Formula	Space group	Theory	Result
C5H4N2O7U	P21/c	r2SCAN+rVV10	valence band effective density of states Nv at 300 K 5.1e+20 cm^-3; energy separation between the two highest valence bands 0.00 eV
K2H(BH4)	Imm2	r2SCAN shifted to the HSE06 gap	refractive index extrapolated to infinite wavelength 1.59; high-frequency dielectric constant ε∞ 2.53; n at 589 nm 1.62; long-wavelength Δn 0.006; 589 nm birefringence 0.010; Vd 26